bare (110)-oriented molybdenum surface, ordered monolayer of C6H6O (R-OH → RO* + ½ H2, R = phenyl), coverage 4.09 molecules nm⁻², 2 per surface cell by rev-vdW-DF2 (remark: this kind of calculation missed its lab check; such changes were mostly too negative; a ring has leant over, and binds through its carbons) -> change in work function on coating -1.15 eV
Si(100)-2×1 with each dimer capped by one NH2 and one H and all NH2 aligned along one side of the row, etch step (*Si)2(*SiH)Si(NH2) + HF(g) + HF(g) → (*Si)(*SiH)SiF(NH2) + *SiH + HF(g) (HF breaking the Si-Si back bond, with a second HF as the proton's relay), lateral cell size: 1.18 nm² by RPBE//r²SCAN+rVV10 (remark: not checked against measurements) -> co-adsorption energy of both molecules before reaction (negative if bound) -0.94 eV, reaction energy (from the separated reactants to the separated products) -0.16 eV, reaction energy (from the separated reactants to the separated products, at the best site found) -0.33 eV, reaction energy (from the separated reactants to the adsorbed products, before desorption) -0.33 eV
added hydrogen atom in amorphous Ti42C17N41, single supercell, most stable site, C/C/Ti neighbours at 1.10/2.15/2.34 Å, ZPE-uncorrected by RPBE on rescaled r²SCAN geometries (remark: not checked against measurements; a learned potential made the glass) -> solution energy at the most stable site (per atom, from H2 gas) -0.46 eV
OH-terminated anatase TiO2(001) (4.7 terminal OH nm⁻²), intact adsorbed SiF4, surface coverage 0.78 nm⁻² by r²SCAN on r²SCAN+rVV10 geometries (remark: the real surface's full reconstruction is left out) -> shift of the vacuum level by the adsorbate (relative to the adsorbate-free surface) 0.17 eV
SiH2I2* dissociating into SiHI2* and H* on Ru/Si-terminated RuSi (CsCl type) (110) precovered with 6.2 CO per square nanometre, periodic surface cell of 0.97 square nanometres by optB88-vdW//rev-vdW-DF2 (remark: not checked against measurements; it may split as it lands) -> reaction energy (each species adsorbed separately) -0.54 eV
gas-phase reaction TaBr2F3 + HF → TaBrF4 + HBr by PW6B95-D3(BJ)//ωB97X-D3(BJ) (remark: the same calculation in ωB97M-V missed its lab check on transition metals' reaction enthalpies) -> reaction enthalpy at 298 K -29.8 kJ/mol
Ge (germanium), substitutional S impurity next to a substitutional C impurity, spin-polarized, total moment 1 μB at charge state +1 and 0 μB at charge state 0 by HSE (remark: such values missed their lab check) -> emission width at 0 K (electron capture at charge +1) 0.11 eV, emission width at 0 K (hole capture at charge 0) 0.11 eV
pristine (1-102) facet of α-Al2O3, etch step *AlCl + HCl(g) → *AlCl-Cl + H (on 1 O) (HCl splitting its H-Cl bond; once the site has reacted with 1 HCl), lateral cell size: 1.22 nm² by r²SCAN+rVV10 -> highest occupied level of the slab (before the step, relative to vacuum) -6.97 eV, lowest unoccupied level of the slab (before the step, relative to vacuum) -2.26 eV
fluorinated wurtzite ZnO(10-10), with 11.9 F per nm², C atom (bonded to H and 2 C; one of 5 alike) of intact adsorbed aniline, coverage 0.75 per nm² by r²SCAN on r²SCAN+rVV10 geometries (remark: the surface is metastable, as it has a lower form; a bond of the surface opens) -> Bader charge of C (ground state) -0.15 e, Bader charge of C (with the core hole, counting its charge) -1.26 e, adsorbate's gain of Bader electrons with the core hole (which overstates the charge transfer) 0.10, range of the initial-state C 1s shifts over the like atoms (highest less lowest) 0.28 eV
polar orthorhombic (Pca21) HfO2 with Lu on 6.25% of the cation sites and compensating vacancies on 1.56% of the O sites, (111) film at 0% biaxial strain, one quasi-random Hf30Lu2O63 cell by HSE06 on r²SCAN+rVV10 geometries (remark: not checked against measurements) -> calculated band gap (counting any defect levels) 4.96 eV
Cu in Fm-3m, cleavage through a sheet of Cr on Cu sites in the (100) plane, 3.92 Cr per nm² or 1 per 4 primitive cells of the plane, neutral cell, cut between atomic planes 1.79 Å apart by r²SCAN+rVV10 on r²SCAN geometries (remark: not checked against measurements) -> change in the rigid work of separation per Cr atom (from the pure crystal's) -0.04 eV, peak traction (in rigid separation, estimated at r2SCAN's peak opening) 24.8 GPa, relative change in the peak traction (from the pure crystal's, estimated at r2SCAN's peak opening) -1.7 %
h-boron nitride, substitutional Al on the B site, at the measured lattice, charge -1, spin 1/2, about Cs symmetry, nucleus: B with 3 N at 1.44 to 1.45 Å, 2.53 Å from the atom with the most spin, mean of 2 alike by PBEsol on HSE06 geometries (remark: this charge is never the stable one) -> isotropic ¹¹B hyperfine coupling a -0.35 MHz, axial ¹¹B hyperfine coupling b (A∥ = a + 2b) 1.71 MHz, quadrupole coupling eQVzz/h of ¹¹B 3.33 MHz, net spin on the atom (in its Voronoi cell) 0.027 electrons
product-complex minimum on the gas-phase potential energy surface for the protolysis Rh(CH2CHCH2)(CO)2 + PH3 → Rh(PH2)(CO)2 + CH3CHCH2, multiplicity = 1 by PW6B95-D3(BJ)//ωB97X-D3(BJ) (remark: not checked against measurements) -> enthalpy at 298 K relative to the separated reactants -34.3 kJ/mol
amorphous oxide with a metal composition of In:Ga:Zn = 3:1:2, O atom (bonded to 1 In and 3 Zn; 2.67 Å from the defect) at an O vacancy (charge +2; the missing O was bonded to 2 In and 1 Zn; nearest metals Zn at 2.2 Å, In at 2.3 Å, In at 2.4 Å, Zn at 2.7 Å and In at 3.0 Å) by LAK on r²SCAN geometries (remark: such values missed their lab check; a learned potential made the glass; includes a lasting rearrangement of the glass) -> quadrupole coupling C_Q of ¹⁷O 2.31 MHz
bare (110)-oriented tantalum surface, ordered monolayer of the thiol C11H24S (R-SH → RS* + ½ H2, R = undecyl), coverage 4.35 molecules nm⁻², 1 per surface cell by rev-vdW-DF2 (remark: this kind of calculation missed its lab check) -> monolayer thickness (from the uncoated surface's top atom to the molecules', not counting H) 13.8 Å
amorphous HfO2 on amorphous Al2O3, O atom (bonded to 1 Al at 1.75 Å and 2 Hf at 2.08 to 2.13 Å; 2.1 Å from the defect's centre; 0.6 Å into the amorphous Al2O3 from the interface) at an O vacancy (charge +2; 1.9 Å into the amorphous Al2O3 from the interface) in a stack by HSE06 ΔSCF (remark: atoms' shifts narrowly missed their lab check; one small model of the interface; includes a wider rearrangement of the stack) -> core-level O 1s binding-energy shift (relative to the mean line inside the amorphous Al2O3 without the defect) -0.01 eV
reaction Ru(acac)2(CO)2* → Ru(acac)(CO)2* + acac* on Ru(10-15), acac: acetylacetonate by RPBE//rev-vdW-DF2 (remark: the barrier may be far too high, as the path may not begin at the reactant's lowest pose; DFT didn't follow the whole path) -> activation barrier from the adsorbed reactant 0.60 eV
β-phase Si3N4(0001) with mixed surface termination, 6.0 NH2 plus 6.0 NH per nm², etch step (*N)2Si(OH)2 + H3PO4(g) → (*N)Si(OH)2(OPO(OH)2)···*NH (H3PO4 adding across the Si-N back bond; once the site has reacted with 1 H2O; the site also has a dative bond to *NH2), in-plane supercell area: 1.50 nm2 by ωB97M-V//r²SCAN+rVV10 (remark: not checked against measurements) -> reaction energy (from the separated reactants to the product) -0.74 eV
Ge(001)-(2×1):Cl, reaction P(SiH3)3(g) + Cl* → P(SiH3)2* + SiH3Cl(g) (exchange with a surface group; the two bonds swap partners) at a surface Sn atom next to Ge, 2.56 nm² simulation cell by transition-state theory on HSE06-D3(BJ)//r²SCAN+rVV10 (remark: not checked against measurements) -> log10 of the rate of crossing the barrier in s⁻¹ (from the gas at 1 Torr, per free site, 300 °C) -1.2, log10 of the rate of crossing the barrier in s⁻¹ (from the gas at 1 Torr, per free site, 400 °C) -1.2, log10 of the rate of crossing the barrier in s⁻¹ (from the gas at 1 Torr, per free site, 500 °C) -1.1, log10 of the rate constant of crossing the barrier in s⁻¹ (from the adsorbed state, 300 °C) 6.0, log10 of the rate constant of crossing the barrier in s⁻¹ (from the adsorbed state, 400 °C) 7.0, log10 of the rate constant of crossing the barrier in s⁻¹ (from the adsorbed state, 500 °C) 7.7
the reaction NH* + O* → OH* + N* on Ir(100) by harmonic transition-state theory on r²SCAN+rVV10//rev-vdW-DF2 (remark: the same calculation in rev-vdW-DF2 missed its lab check on barriers) -> log10 of the forward rate constant in s⁻¹ (200 °C, per site at unit coverages) 8.1, log10 of the forward rate constant in s⁻¹ (300 °C, per site at unit coverages) 8.9, log10 of the forward rate constant in s⁻¹ (400 °C, per site at unit coverages) 9.4, log10 of the backward rate constant in s⁻¹ (300 °C, per site at unit coverages) 10.6
F-exchanged α-quartz SiO2(0001) (9.7 geminal silanols per nm², 6.3 OH→F exchanges per nm²), one impact of a neutral 50 eV Ar atom, incident along the normal, aimed at a point 0.1 Å from the highest Si atom, on a line that passes 1.10 Å from F 0.1 Å above the top and 1.50 Å from O 0.4 Å below the top, slab at 0 K, depths below the host's highest atom, negative above it by r²SCAN molecular dynamics (remark: one trajectory, not a mean) -> gain in potential energy (at 206.9 fs) 24.65 eV, gain in potential energy (at 288.5 fs) 20.49 eV
GaSb (gallium antimonide), substitutional Sn on the Sb site, charge state -1, free-carrier scattering neglected, defect concentration 1 × 10²⁰ cm⁻³ by PBEsol (partly with r²SCAN force constants) + T-matrix and Boltzmann transport (remark: the same calculation in r2SCAN missed its lab check on dopants that give free carriers; the host's gap nearly or wholly closes in this functional) -> mean phonon-defect scattering rate from the mass change alone (0.5 THz) 4.4e-05 ns⁻¹, mean phonon-defect scattering rate from the mass change alone (1 THz) 0.0012 ns⁻¹, mean phonon-defect scattering rate from the mass change alone (1.5 THz) 0.022 ns⁻¹, mean phonon-defect scattering rate from the mass change alone (2 THz) 0.024 ns⁻¹, mean phonon-defect scattering rate from the mass change alone (3 THz) 0.0097 ns⁻¹
homogeneous gas-phase silylation step WO2Cl2 + SiHCl3 → WO2(SiCl3)Cl + HCl by PBE0-D3(BJ)//ωB97X-D3(BJ) (remark: not checked against measurements) -> reaction enthalpy at 298 K 115.6 kJ/mol
amorphous oxide with a metal composition of In:Ga:Zn = 1:1:2, Zn atom (bonded to 4 O; 3.31 Å from the defect) at an O vacancy (charge 0; the missing O was bonded to 1 Ga and 3 Zn; nearest metals Ga at 1.4 Å, Zn at 1.7 Å, Zn at 1.7 Å, Zn at 2.3 Å and Zn at 3.3 Å) by r²SCAN (remark: not checked against measurements; a learned potential made the glass; with the core hole its sign may differ) -> initial-state Zn 1s binding-energy shift (relative to its element's mean in the defect-free film) 0.24 eV, initial-state Zn 1s binding-energy shift (relative to the same atom without the defect) 0.10 eV
added helium atom in amorphous Ta36Si14N50, in one cell, at the most stable site, with nearby atoms N 2.28, N 2.34, N 2.46, Ta 2.74, Ta 3.01, Ta 3.28, Ta 3.39 Å away by r²SCAN (remark: a learned potential made the glass) -> vibrational frequency of He in the fixed host (lowest of three modes) 184 cm⁻¹, vibrational frequency of He in the fixed host (middle of three modes) 315 cm⁻¹, vibrational frequency of He in the fixed host (highest of three modes) 544 cm⁻¹
TiSi (titanium monosilicide) in Pnma, Cd diffusion by exchange with a vacancy, replacing silicon, paired with a silicon vacancy, with b < c < a by PBEsol on r²SCAN geometries (remark: not checked against measurements; an upper bound; activation energies built on it missed their lab check) -> migration barrier (along [100]) 3.10 eV, upper bound on the migration barrier (in all three dimensions) 3.41 eV, top of the highest hop in which the guest moves (above the lowest guest-vacancy pair) 2.58 eV
PtSSe (Se-Pt-S from the bottom) on HfS2 bilayer in AbC AbC stacking, stacking sequence read from the bottom up, capital letters denote anions, lattice-matched by strain by HSE06-D3(BJ) on r²SCAN+rVV10 geometries (remark: not checked against measurements) -> electrostatic potential step (vacuum above minus below) -820.3 mV
monoclinic ZrO2 in P21/c, Mg on Zr's site next to interstitial H, charge 0, spin 1/2, about C1 symmetry, nucleus: Zr with 7 O at 2.05 to 2.31 Å, 2.12 Å from the atom with the most spin by r²SCAN on HSE06 geometries (remark: this charge is never the stable one; the isotropic part is numerically unsure by about 3 MHz; the isotropic part lacks core polarization; in a test radical the isotropic part was over 25% off the all-electron value) -> isotropic ⁹¹Zr hyperfine coupling a 9.61 MHz
monoclinic hafnium oxide, interstitial H next to substitutional Y on the Hf site, charge +1, spin 1/2, about C1 symmetry, nucleus: Y with 7 O at 2.16 to 2.39 Å, part of the defect, 2.39 Å from the atom with the most spin by r²SCAN on HSE06 geometries -> net spin on the atom (in its Voronoi cell) -0.004 electrons
hydrogen interstitial close to the amorphous La2O3/amorphous HfO2 interface, on the a-La2O3 side, 0.7 Å from interface 1, bonds: 1 O at charge +1, 1 Hf and 2 La at charge -1 by TASK (remark: one site in one model; a metastable level in HSE06; its depth differs with its charge; the same calculation in HSE06 missed its lab check) -> transition level above valence band of amorphous La2O3 (+1/0) 4.05 eV
cubic ZnS (F-43m) doped with Al on 3.12% of the Zn sites (8.0×10²⁰ cm⁻³), periodic neutral impurities, r2SCAN lattice of the undoped host, spin-orbit coupling neglected by TASK on r²SCAN geometries (remark: the same calculation in HSE06 missed its lab check) -> calculated change in the band gap on doping (between the host-like band edges) -0.012 eV
Si dangling bond bonded to two C atoms and one N atom near the interface between nitrided SiO2 and 4H-SiC(11-20), 0.6 Å into the 4H-SiC from interface 1, total charge 0, reaction: Si-H + NH3 → Si-NH2 + H2 by HSE06 + transition-state theory with a kT/h prefactor (remark: one path at one site in one model; the bonds that change differ from those named; not checked against measurements) -> log10 of the zero-point-corrected forward rate per second (at 125 °C) 2.3, log10 of the zero-point-corrected forward rate per second (at 400 °C) 6.9, log10 of the zero-point-corrected reverse rate per second (at 125 °C) -7.3, log10 of the zero-point-corrected reverse rate per second (at 400 °C) 1.2